First-principles data

| Crystal | Case | Method | Remark | Result |
|---|---|---|---|---|
| gas-phase abstraction Ir(MeCp)(chd) + OH → Ir(cyclo[C(CH2)CHCHCHCH])(chd) + H2O | chd: 1,3-cyclohexadiene | ωB97X-D3(BJ) | - | 298 K reaction entropy at 1 bar 6.4 J/(mol K); zero-point vibrational energy contribution to the heat of reaction -2.6 kJ/mol |
| polar orthorhombic (Pca21) ZrO2 with Mg on 3.12% of the cation sites and compensating vacancies on 1.56% of the O sites | clamped to the polar phase's (001) plane at 0% biaxial strain, in its own lowest orientation, one quasi-random Zr31MgO63 cell | r2SCAN+rVV10 | not checked against measurements | energy above the polar Pca2_1 film 0.0 meV per formula unit |
| Al(C<sub>2</sub>H<sub>5</sub>)* + H* → Al* + C<sub>2</sub>H<sub>6</sub>* on Al/Ir-terminated IrAl(110) | - | RPBE//rev-vdW-DF2 | this method puts whole depositions too far uphill | reaction energy with each species adsorbed separately 0.85 eV |
| baddeleyite-type hafnia | H interstitial defect complexed with O-site F, charge +1, spin 1/2, on the O site with 3 Hf at a mean 2.08 Å, about C1 symmetry, nucleus: O with 4 Hf at 2.12 to 2.29 Å, 2.13 Å from the atom with the most spin | PBEsol on HSE06 geometries | this charge is never the stable one; the sign means little, as η is near 1 | ¹⁷O quadrupole coupling constant 0.25 MHz |
| single gas-phase pair of neutral Cu and Bi atoms | zero of energy at infinitely separated atoms, lowest electronic state obtained | scalar-relativistic CCSD(T) | not checked against measurements; lacks spin-orbit coupling, which matters here | energy relative to the separated atoms at R = 1.8 Å 3.478 eV; energy relative to the separated atoms at R = 2 Å 0.024 eV; energy relative to the separated atoms at R = 2.2 Å -1.309 eV |
| Mo(NH<sub>2</sub>)I(a) + H(a) → Mo(NH<sub>2</sub>)(a) + HI(a) step on a β-Mo<sub>2</sub>N(001) slab with both Mo and N in the terminating layer | - | harmonic transition-state theory on optB88-vdW//rev-vdW-DF2 | the same calculation in rev-vdW-DF2 missed its lab check on barriers; the program warned about an electronic state; a much lower path may exist; no saddle, and the path may rise further | log10 of the forward rate coefficient in s⁻¹ per surface site at 200 °C, for unit coverages of the reactants -23.3; log10 of the forward rate coefficient in s⁻¹ per surface site at 300 °C, for unit coverages of the reactants -17.1; log10 of the forward rate coefficient in s⁻¹ per surface site at 400 °C, for unit coverages of the reactants -12.7; log10(k<sub>rev</sub>/s⁻¹) at 300 °C, per site at unit coverages 4.6 |
| reaction Ru(tmm)* + O* → Ru(CH2C(CH)CH2)* + OH* on Ru(10-11) | tmm: trimethylenemethane | rev-vdW-DF2 | this method missed its lab check | activation energy E<sub>a</sub> (reference: reactants adsorbed separately) 1.38 eV |
| Si(100)-(2×1), with one H on each dimer atom | F atom (in F4S, which has no bond to the surface; bonded to S; F-S 1.56 Å; one of 2 alike) of reacted SF6 (split into F4S (with no bond to the surface) and 2 × F (on Si)), coverage 0.85 per nm² | HSE06 ΔSCF on r2SCAN+rVV10 geometries | not checked against measurements; other products may be lower; less sure, as electrons probably drifted into a level that the hole pulls down | F 1s core-level shift with respect to S-bound F in gaseous SF<sub>6</sub> -1.74 eV |
| an isolated pair of neutral F and Sc atoms | lowest electronic state found, relative to the separate atoms | scalar-relativistic ωB97M-V | not checked against measurements | energy relative to the separated atoms at R = 0.4 Å 865.6 eV; energy relative to the separated atoms at R = 0.45 Å 642.4 eV; energy relative to the separated atoms at R = 0.5 Å 472.9 eV; energy relative to the separated atoms at R = 0.6 Å 254.1 eV; energy relative to the separated atoms at R = 0.7 Å 140.3 eV; energy relative to the separated atoms at R = 0.8 Å 80.68 eV |
| dipolar dissociation (DD) channel e⁻ + SiF<sub>2</sub>ClI → I⁻ + [SiF<sub>2</sub>Cl]⁺ + e⁻ (gas phase) | - | r2SCAN-D4//ωB97X-D3(BJ) | not checked against measurements | thermodynamic energy threshold E<sub>thr</sub> at 0 K 8.88 eV |
| L12 Zr<sub>3</sub>Al | - | DFT-r2SCAN | not checked against measurements | product of bulk resistivity and electron mean free path, ρ₀λ, for constant mean free path 14.6 ×10⁻¹⁶ Ω m² |
| AlN(10-10), with one NH2 on each top Al and one H on each top N | Cl atom (in ClMoO2; bonded to Mo) of the adsorbed product of the step N-H* + MoO2Cl2 → N-MoO2Cl* + HCl, coverage 1.08 per nm² | r2SCAN ΔSCF on r2SCAN+rVV10 geometries | its lab check passed, but had no case like this; the product may have lower forms | Cl 2p3/2 BE (vs. E<sub>vac</sub> of the adsorbate-free surface, one-point calibration to experiment) 202.59 eV |